Simulation summary

Crystal & Space group & System & Functional & Result \\
\hline
Cd2OS & I-42d & (110) surface, 7.7 Å film & HSE06 & valence band maximum below the vacuum level 6.4 eV \\
tetragonal RuIr2NiAl4(110) surface & P4mm, no. 99 & film thickness 4.2 Å & PBEsol & E_vac − EF 4.9 eV \\